Relaxed structures from a DFT study of these cases:
- the reaction C4H11O3Si* + H* → Si(nBu)(OH)3 at a full inhibitor layer of butyltrihydroxysilane (bound by Si(nBu)(OH)3 + OH* → SiC4H11O3* + H2O; 4.2 per nm²) on amorphous HfO2 with 6.7 OH per nm²
- the reaction C4H11O3Si* + H* → C4H10 + H2O3Si* at a full inhibitor layer of butyltrihydroxysilane (bound by Si(nBu)(OH)3 + OH* → SiC4H11O3* + H2O; 4.2 per nm²) on amorphous HfO2 with 6.7 OH per nm²

They can include metastable forms and reference structures, such as a clean host or a free molecule. Learned potentials proposed many of the starting structures, and made any amorphous part.

A slab (C20H64Hf28O73Si5), relaxed in r2SCAN+rVV10 with the first 49 atoms held:
190
Lattice="11.0452 0 0 -0.3012 10.8186 0 0 0 35" pbc="T T F"
H 3.936 6.808 6
O 4.147 7.473 6.655
H 0.503 1.544 7.021
H 2.618 3.776 7.005
O 1.034 0.885 7.479
O 1.971 3.436 7.627
H 6.892 8.544 7.691
O 1.544 9.102 7.869
O 9.528 8.735 8.066
Hf 3.057 7.979 8.209
H 4.377 10.627 8.22
O 2.018 6.307 8.3
O 4.565 9.685 8.311
O 6.901 8.257 8.61
Hf -0.088 9.996 8.559
O 10.165 4.413 8.75
Hf 2.333 1.742 8.914
O 4.261 1.958 8.916
Hf 1.026 4.792 8.981
H 6.879 6.044 8.958
O 9.872 0.572 9.287
O 6.962 5.309 9.578
O 7.571 2.533 9.751
Hf 8.725 8.243 9.782
O 1.72 0.124 9.932
Hf 5.617 9.168 10.042
O 1.548 3.061 10.13
Hf 8.717 4.309 10.109
O 3.958 7.954 10.117
Hf 5.618 2.347 10.356
O 9.403 6.454 10.389
O 10.53 9.066 10.431
O 5.564 0.263 10.567
Hf 8.797 1.012 10.78
O 7.66 9.826 10.836
O 0.983 5.385 10.872
O 5.046 4.194 10.951
O 6.887 7.56 10.973
O 9.74 2.813 11.216
Hf 6.206 5.764 11.69
O 1.466 8.172 11.661
Hf 0.733 10.249 11.7
Hf -0.152 6.857 11.828
Hf 0.517 3.438 11.92
O 7.726 4.499 11.956
O 4.279 2.079 12.061
O 6.846 1.814 12.203
Hf 3.387 7.977 12.179
O 5.192 9.052 12.168
O 10.042 0.159 12.215
O 1.06 1.484 12.339
O 4.178 6.144 12.364
O 2.886 10.215 12.508
O 10.26 5.047 12.593
Hf 5.221 0.325 12.663
O 9.352 8.104 12.734
Hf 4 3.952 12.783
Hf 7.336 8.738 12.766
O 2.033 4.129 13.162
O 6.734 6.912 13.472
Hf 7.434 3.172 13.589
O 5.768 4.339 13.606
O 6.695 10.493 13.595
O 0.505 9.835 13.748
Hf 10.815 1.066 13.934
O 0.339 6.881 13.909
O 8.875 1.754 14.124
O -0.049 3.147 14.121
O 2.874 8.133 14.225
O 3.798 2.888 14.614
Hf 10.201 5.132 14.582
Hf 2.381 10.24 14.572
O 4.493 0.299 14.653
Hf 10.055 8.543 14.665
O 8.204 4.682 14.837
O 7.928 8.754 14.877
O 1.658 1.203 15.007
Hf 1.829 3.377 15.135
H 5.555 5.1 15.081
O 6.609 1.938 15.217
Hf 8.031 0.286 15.263
O 9.688 10.503 15.262
O 3.165 5.188 15.363
Hf 7.388 6.694 15.367
Hf 1.906 6.767 15.38
O 9.382 6.778 15.524
O 0.737 5.049 15.791
O 5.721 5.59 15.94
Hf 4.783 1.899 15.984
O 0.463 8.152 16.174
H 8.616 4.038 16.427
O 2.351 9.761 16.541
H 0.651 1.511 16.628
H 0.984 8.869 16.598
O 0.299 2.408 16.77
O 8.85 1.386 16.977
O 2.932 3.197 16.977
O 6.669 10.196 16.977
O 9.272 4.013 17.159
Hf 4.097 5.058 17.2
O 2.972 6.897 17.158
O 7.003 7.548 17.218
O 4.289 0.72 17.53
Si 9.854 2.512 17.528
O 5.427 3.342 17.482
H 9.615 9.486 17.459
H 6.672 0.117 17.609
H 3.18 7.676 17.704
H 2.592 2.91 17.832
Si 7.301 8.949 17.926
Si 2.939 10.388 17.912
H 7.751 1.47 17.954
H 0.909 0.045 18.328
H 5.967 6.834 18.376
C 9.074 9.206 18.368
O 6.898 1.38 18.508
H 9.447 7.064 18.468
O 5.212 6.271 18.647
H 7.813 4.251 18.691
O 3.697 9.132 18.68
Si 6.118 2.788 18.873
H 10.807 8.044 18.933
H 4.655 9.176 18.889
C 1.797 0.114 18.971
C 9.718 7.971 19.022
H 9.164 10.082 19.024
O 3.429 4.789 19.136
H 1.895 1.177 19.22
O 6.328 9.001 19.274
C 10.152 2.418 19.351
H 1.18 3.073 19.423
O 7.198 3.921 19.362
H 10.377 1.375 19.609
H 0.04 4.367 19.611
H 4.087 1.907 19.85
H 9.214 2.655 19.862
C 0.22 3.323 19.889
H 3.23 7.947 19.851
Si 4.216 5.92 19.985
H 6.601 9.592 19.984
H 1.232 9.075 20.074
C 5.003 2.32 20.284
C 1.23 10.154 20.266
O 3.299 7.179 20.444
C 9.348 7.82 20.493
H 8.262 7.714 20.594
H 0.222 10.389 20.63
H 5.833 0.369 20.661
H 9.67 5.694 20.728
H 4.691 3.195 20.847
H 0.071 6.676 20.989
H 9.617 8.743 21.021
H 3.237 10.225 21.027
C 10.036 6.634 21.15
C 5.638 1.287 21.228
H 7.613 2.157 21.156
H 6.028 4.831 21.215
C 0.368 3.208 21.403
H 6.285 7.378 21.415
C 2.225 10.454 21.377
H 2.502 3.515 21.515
C 5.209 5.498 21.492
H 2.51 0.712 21.59
H 0.427 2.144 21.667
H 1.569 4.996 21.679
C 6.93 1.74 21.9
H 10.501 3.586 21.878
C 1.59 3.936 21.943
H 7.629 10.635 21.938
H 4.918 1.009 22.005
H 4.581 4.955 22.21
H 9.857 6.609 22.227
C 5.787 6.751 22.165
H 1.993 8.587 22.439
C 7.622 0.603 22.637
H 6.707 2.559 22.592
H 4.976 7.363 22.572
C 1.933 9.659 22.641
H 7.581 5.784 22.836
H 1.654 3.859 23.031
H 0.93 9.878 23.018
H 8.521 0.941 23.156
H 7.93 8.254 23.157
C 6.79 6.413 23.262
H 6.961 0.14 23.374
H 2.646 9.892 23.435
C 7.402 7.652 23.901
H 6.294 5.804 24.025
H 6.631 8.284 24.347
H 8.116 7.393 24.685

A slab (C16H52Hf28O70Si4), relaxed in r2SCAN+rVV10 with the first 49 atoms held:
170
Lattice="11.0452 0 0 -0.3012 10.8186 0 0 0 35" pbc="T T F"
H 3.936 6.808 6
O 4.147 7.473 6.655
H 0.503 1.544 7.021
H 2.618 3.776 7.005
O 1.034 0.885 7.479
O 1.971 3.436 7.627
H 6.892 8.544 7.691
O 1.544 9.102 7.869
O 9.528 8.735 8.066
Hf 3.057 7.979 8.209
H 4.377 10.627 8.22
O 2.018 6.307 8.3
O 4.565 9.685 8.311
O 6.901 8.257 8.61
Hf -0.088 9.996 8.559
O 10.165 4.413 8.75
Hf 2.333 1.742 8.914
O 4.261 1.958 8.916
Hf 1.026 4.792 8.981
H 6.879 6.044 8.958
O 9.872 0.572 9.287
O 6.962 5.309 9.578
O 7.571 2.533 9.751
Hf 8.725 8.243 9.782
O 1.72 0.124 9.932
Hf 5.617 9.168 10.042
O 1.548 3.061 10.13
Hf 8.717 4.309 10.109
O 3.958 7.954 10.117
Hf 5.618 2.347 10.356
O 9.403 6.454 10.389
O 10.53 9.066 10.431
O 5.564 0.263 10.567
Hf 8.797 1.012 10.78
O 7.66 9.826 10.836
O 0.983 5.385 10.872
O 5.046 4.194 10.951
O 6.887 7.56 10.973
O 9.74 2.813 11.216
Hf 6.206 5.764 11.69
O 1.466 8.172 11.661
Hf 0.733 10.249 11.7
Hf -0.152 6.857 11.828
Hf 0.517 3.438 11.92
O 7.726 4.499 11.956
O 4.279 2.079 12.061
O 6.846 1.814 12.203
Hf 3.387 7.977 12.179
O 5.192 9.052 12.168
O 10.011 0.163 12.245
O 1.03 1.47 12.323
O 4.174 6.152 12.341
O 2.885 10.214 12.501
O 10.282 5.061 12.633
Hf 5.23 0.333 12.672
Hf 3.99 3.964 12.756
O 9.371 8.102 12.753
Hf 7.345 8.753 12.766
O 2.036 4.073 13.135
O 5.787 4.371 13.548
O 6.738 6.935 13.458
Hf 7.45 3.16 13.581
O 6.692 10.496 13.616
O 0.498 9.839 13.763
O 0.365 6.882 13.946
Hf 10.814 1.068 13.961
O -0.041 3.141 14.123
O 8.868 1.764 14.186
O 2.875 8.142 14.251
O 3.88 2.905 14.557
Hf 10.223 5.094 14.635
Hf 2.396 10.255 14.553
O 4.496 0.315 14.66
Hf 10.053 8.552 14.686
O 8.196 4.708 14.771
H 5.696 5.027 14.775
O 1.734 1.226 14.916
O 7.946 8.755 14.881
Hf 1.893 3.324 15.119
O 3.216 5.298 15.086
O 6.572 1.972 15.206
Hf 8.007 0.293 15.318
O 9.676 10.511 15.3
Hf 7.4 6.711 15.355
Hf 1.862 6.804 15.388
O 9.403 6.771 15.555
O 5.748 5.519 15.711
O 0.825 5.03 15.798
Hf 4.765 1.924 16.023
H 8.611 3.936 16.242
O 0.477 8.177 16.227
O 2.312 9.854 16.546
H 0.986 8.925 16.618
O 0.225 2.194 16.655
H 0.698 1.369 16.823
O 9.4 3.925 16.834
Hf 4.125 4.986 16.777
O 3.061 3.278 16.864
O 6.508 10.144 16.907
O 8.693 1.349 17.067
O 6.814 7.492 17.148
H 5.639 10.558 17.225
O 3.028 6.648 17.288
Si 9.814 2.429 17.442
O 5.528 3.442 17.385
O 4.56 0.499 17.513
H 9.434 9.454 17.511
H 3.2 7.45 17.85
Si 7.075 8.881 17.884
Si 3.029 10.321 17.919
H 8.189 4.543 18.246
H 7.561 1.544 18.329
C 8.833 9.186 18.386
H 9.516 7.132 18.461
O 3.564 8.92 18.612
H 0.768 10.731 18.649
Si 6.332 3.347 18.82
H 2.038 1.363 18.876
H 1.134 3.445 18.901
O 7.452 4.543 18.873
C 2.039 0.275 19.023
O 6.929 1.845 19.026
H 4.483 8.906 18.964
H 8.848 10.085 19.018
C 9.471 8.001 19.128
C 10.212 2.587 19.242
H -0.116 4.63 19.174
O 6.104 8.993 19.233
H 10.513 8.25 19.368
C 0.243 3.648 19.508
H 10.558 1.61 19.603
H 9.306 2.813 19.813
H 6.311 9.739 19.806
H 4.192 3.175 19.886
H 4.852 4.793 20.085
C 5.104 3.722 20.152
H 7.738 7.254 20.169
C 8.737 7.626 20.413
C 1.852 10.759 20.515
H 4.269 0.354 20.6
H 1.908 9.673 20.64
H 2.607 4.592 20.678
H 9.562 5.648 20.651
H 1.332 5.784 20.902
H 1.248 0.266 21.043
C 0.644 3.731 20.976
H 8.595 8.53 21.02
H 3.254 1.676 21.123
C 3.363 0.587 21.176
C 1.691 4.806 21.231
C 9.467 6.571 21.226
H 1.027 2.754 21.297
H 7.569 4.016 21.442
H 10.47 6.906 21.501
C 5.513 3.395 21.592
H 10.799 3.923 21.585
H 5.752 2.328 21.659
H 6.486 5.273 21.98
C 6.706 4.204 22.088
H 8.929 6.331 22.145
H 4.662 3.562 22.265
H 1.951 4.881 22.289
C 3.541 0.161 22.625
H 3.397 9.901 22.699
H 4.393 0.659 23.09
H 2.652 0.405 23.213
C 7.06 3.886 23.533
H 7.308 2.828 23.651
H 7.919 4.467 23.874
H 6.224 4.105 24.201

A slab (C16H54Hf28O73Si5), relaxed in r2SCAN+rVV10 with the first 49 atoms held:
176
Lattice="11.0452 0 0 -0.3012 10.8186 0 0 0 35" pbc="T T F"
H 3.936 6.808 6
O 4.147 7.473 6.655
H 0.503 1.544 7.021
H 2.618 3.776 7.005
O 1.034 0.885 7.479
O 1.971 3.436 7.627
H 6.892 8.544 7.691
O 1.544 9.102 7.869
O 9.528 8.735 8.066
Hf 3.057 7.979 8.209
H 4.377 10.627 8.22
O 2.018 6.307 8.3
O 4.565 9.685 8.311
O 6.901 8.257 8.61
Hf -0.088 9.996 8.559
O 10.165 4.413 8.75
Hf 2.333 1.742 8.914
O 4.261 1.958 8.916
Hf 1.026 4.792 8.981
H 6.879 6.044 8.958
O 9.872 0.572 9.287
O 6.962 5.309 9.578
O 7.571 2.533 9.751
Hf 8.725 8.243 9.782
O 1.72 0.124 9.932
Hf 5.617 9.168 10.042
O 1.548 3.061 10.13
Hf 8.717 4.309 10.109
O 3.958 7.954 10.117
Hf 5.618 2.347 10.356
O 9.403 6.454 10.389
O 10.53 9.066 10.431
O 5.564 0.263 10.567
Hf 8.797 1.012 10.78
O 7.66 9.826 10.836
O 0.983 5.385 10.872
O 5.046 4.194 10.951
O 6.887 7.56 10.973
O 9.74 2.813 11.216
Hf 6.206 5.764 11.69
O 1.466 8.172 11.661
Hf 0.733 10.249 11.7
Hf -0.152 6.857 11.828
Hf 0.517 3.438 11.92
O 7.726 4.499 11.956
O 4.279 2.079 12.061
O 6.846 1.814 12.203
Hf 3.387 7.977 12.179
O 5.192 9.052 12.168
O 10.011 0.17 12.236
O 1.041 1.484 12.353
O 4.185 6.148 12.364
O 10.271 5.055 12.601
O 2.814 10.181 12.567
Hf 5.2 0.334 12.651
O 9.359 8.122 12.735
Hf 7.339 8.761 12.741
Hf 4.063 3.957 12.844
O 2.081 4.104 13.191
O 6.807 6.875 13.414
O 6.672 10.514 13.546
Hf 7.467 3.185 13.582
O 5.826 4.36 13.589
O 0.463 9.854 13.72
Hf 10.802 1.052 13.988
O 0.316 6.911 13.955
O -0.039 3.134 14.122
O 8.872 1.725 14.202
O 2.895 8.097 14.214
O 4.374 0.259 14.569
Hf 10.201 5.162 14.58
Hf 2.32 10.081 14.603
O 3.859 2.844 14.749
Hf 10.016 8.567 14.657
O 7.917 8.801 14.834
O 8.268 4.636 14.895
O 1.644 1.148 15.075
Hf 1.876 3.269 15.119
Hf 7.942 0.236 15.245
O 6.641 2.05 15.17
Hf 7.219 6.722 15.312
O 9.647 10.498 15.338
O 3.367 5.315 15.374
Hf 1.954 6.681 15.389
O 9.298 6.84 15.575
O 0.768 5.006 15.725
O 5.655 7.908 15.912
O 0.847 8.577 15.923
Hf 4.891 1.675 15.978
H 6.448 4.472 16.373
O 6.101 5.37 16.448
O 5.904 10.604 16.389
H 8.432 4.069 16.533
O 3.51 9.424 16.741
Si 5.214 9.173 16.771
O 10.874 2.479 16.947
H 0.742 8.762 16.863
O 2.471 3.465 17.128
O 8.576 1.18 17.237
H 0.863 0.022 17.257
Hf 4.09 5.101 17.32
O 2.499 6.63 17.339
H 0.553 2.947 17.405
O 3.716 1.005 17.549
O 5.143 3.198 17.548
O 8.595 3.845 17.48
H 2.781 2.676 17.606
H 7.744 1.164 17.818
Si 9.461 2.492 17.786
Si 2.86 10.386 17.994
H 2.321 6.976 18.239
C 1.018 10.509 18.196
O 5.629 8.933 18.339
H 5.45 7.916 18.516
H 10.208 9.437 18.518
O 4.948 6.569 18.595
H 0.564 8.383 18.607
H 1.255 0.586 18.834
O 6.552 1.344 18.768
C 0.201 9.388 18.871
H 6.18 0.473 18.951
H 7.204 4.219 19.012
Si 5.592 2.701 19.067
O 3.489 4.751 19.291
H 4.37 9.472 19.26
O 3.446 9.805 19.41
H 0.773 3.234 19.531
C 9.789 2.421 19.599
O 6.597 3.838 19.663
H 10.574 4.442 19.74
H 10.095 1.403 19.866
Si 4.027 6.148 19.897
C 10.865 3.429 20.042
O 2.697 7.162 19.977
H 2.887 8.113 20.042
H 3.377 2.55 20.096
H 8.854 2.612 20.136
H 4.293 1.064 20.274
C 4.364 2.153 20.338
C 0.199 9.46 20.396
H -0.138 7.356 20.743
H 9.423 8.313 20.667
H -0.229 10.422 20.701
H 6.114 7.983 20.807
H 1.229 9.456 20.763
C 10.459 8.313 21.016
H 2.097 4.171 21.44
C 0.072 3.408 21.546
H 5.802 5.556 21.451
C 4.973 6.27 21.486
H 0.89 5.412 21.725
C 5.519 7.693 21.681
H 4.689 8.41 21.738
H 0.346 2.388 21.843
C 4.734 2.531 21.777
H 4.663 3.615 21.903
H 5.779 2.272 21.987
C 1.164 4.383 21.968
H 10.182 3.638 22.068
H 10.445 8.379 22.105
H 7.504 9.579 22.226
H 4.338 5.993 22.335
H 2.791 2.075 22.567
H 3.936 0.754 22.681
C 3.836 1.84 22.797
H 7.229 7.157 22.865
C 6.386 7.856 22.925
H 1.355 4.329 23.042
C 6.9 9.281 23.087
H 6.07 9.988 23.166
H 5.808 7.564 23.809
H 7.517 9.391 23.98
C 4.156 2.243 24.229
H 4.031 3.319 24.367
H 5.191 1.997 24.481
H 3.51 1.735 24.947
